We ran r2SCAN, for the best-conducting or the mean polarisation on CsTaTe3 [P63/mmc] (wavelength: 633, thickness: 10) and found that its E$_{pl}$ of the lowest plasmon mode (best-conducting or average polarization) is 11.25 eV and its photon energy at which the imaginary part of the interband dielectric function reaches 1 (highest-conductivity polarization or polarization average) is 0.43 eV.

We ran optB86b-vdW on rhombohedral copper iodide [R-3m] and found that its heat of formation is -0.1 eV/atom. Experiment gives CuI (F-43m) a formation enthalpy of -67.8 kJ/mol (298.15 K).

We ran r²SCAN on tetragonal KAlSn intermetallic [P4/nmm] and found that its electrical resistivity at 300 K is 60 μΩ·cm.

We ran GGA-PBE on hexagonal Ti$_3$W$_2$Ga$_3$H (titanium tungsten gallium hydride) [P6$_3$/mcm] and found that its volume per atom is 14 Å^3/atom.

We ran r²SCAN on tetragonal RbLiZnS$_2$ (rubidium lithium zinc sulfide) [I-4m2] and found that its average lattice thermal conductivity κ$_L$ at room temperature without isotope scattering (Boltzmann transport equation, r2SCAN) is 2.92 W/m-K and its Γ$_{4ph}$/Γ$_{total}$ of heat-carrying phonons at room temperature (r2SCAN, BTE) is 17 %.

We ran r²SCAN on tetragonal Re$_4$OsAl$_4$ intermetallic [I4/mmm] and found that its TDDFT absorption depth at 30.4 nm is 44.7 nm, its TDDFT absorption depth at 58.4 nm is 7.6 nm, its TD-DFT reflectivity R at λ = 30.4 nm is 0.36 % and its TD-DFT reflectivity R at λ = 58.4 nm is 26.2 %.

We ran r²SCAN on monoclinic KTlCN$_2$ [Cm] and found that its volume per atom is 19 Å^3/atom.

When tetragonal KInTe$_2$ (potassium indium telluride) [I-4m2] is calculated with r2SCAN+rVV10, averaged at 300 K, the mean hole effective mass m$_h$* is 0.81 mₑ.

When trigonal Li$_6$PbSi$_2$ (lithium lead silicide) [P-3m1] is calculated with GGA-PBEsol, the volume per atom is 16 Å^3/atom.

When rhombohedral LaFe$_{12}$B$_6$ (lanthanum iron boride) [R-3m] is calculated with r²SCAN, the net magnetic moment μ is 1.4 μ_B/atom.

When tetragonal RbTlI$_3$Br [I4mm] is calculated with r²SCAN, the mass per unit volume is 4.59 g/cm^3, the energy relative to competing phases is 33 meV/atom and the atomization energy per atom is 2.22 eV/atom.

When rhombohedral sodium yttrium chloride [R-3] is calculated with r2SCAN+rVV10, the heat of formation is -2.4 eV/atom.

When antiperovskite Ca$_3$SnO [Pm-3m] is calculated with r²SCAN, the heat of formation is -1.8 eV/atom.

We ran r²SCAN on layered perovskite KSr$_2$Nb$_3$O$_{10}$ and found that its heat of formation is -3.1 eV/atom.

We ran r²SCAN on CaHgGe [P63/mmc] and found that its width of the energy window where the principal components of Re ε differ in sign is 0.00 eV, its C*$_{ab}$ is 7, its L* colour parameter is 81, its a* (redness/greenness) is -6, its colour coordinate b* is 4 and its smallest eigenvalue of the plasma frequency tensor is 0.78 eV.

We ran an independent-particle absorption spectrum (r2SCAN+rVV10, shifted to HSE06's gap) on Ra2MgCl6 [Fm-3m] (gap: HSE06, wavelength: 589, thickness: 500) and found that its calculated absorption onset offset E$_{onset}$ − E$_g$ is 0.46 eV, its polarization anisotropy of the absorption onset is 0.00 eV, its α(589 nm) is 0.00 per μm, its theoretical maximum solar cell efficiency for a film 500 nm thick is 0.0 %, its refractive index n (λ = 589 nm) is 1.83 and its birefringence (λ = 589 nm) is 0.000.

We ran rev-vdW-DF2 on monoclinic AcBiOS$_2$ [C2/m] and found that its heat of formation is -1.8 eV/atom.

When tetragonal cadmium germanium nitride [I-42d] is calculated with r²SCAN, the volume per atom is 13 Å^3/atom.

We ran phonons alone in r2SCAN, at 300 K on tetragonal YPt$_2$Be$_2$C (yttrium platinum beryllium carbide) [I4/mmm] and found that its electron λ$_{mfp}$ (300 K, r2SCAN) is 20.0 nm.

We ran HSE on rhombohedral AcWN$_3$ (actinium tungsten nitride) [R3c] and found that its calculated band gap is 1.8 eV.

We ran r2SCAN+D4 on monoclinic TeI$_2$Br [C2/m] and found that its main component V$_{zz}$ of the iodine EFG tensor is 128.47 10²¹ V/m², its iodine quadrupole asymmetry parameter is 0.02 and its highest ν$_{NQR}$(¹²⁷I) is 641.1 MHz.

When trigonal indium(I) oxide [P-3m1] is calculated with HSE06+D3, the calculated band gap is 0.0 eV.

We ran r²SCAN on monoclinic KNa$_2$B$_3$O$_6$ [C2/c] and found that its calculated minimum vertical gap between the valence and conduction bands is 4.81 eV.

When tetragonal Li$_3$BrF$_2$ [I4/mmm] is calculated with r²SCAN, the heat of formation is -2.6 eV/atom.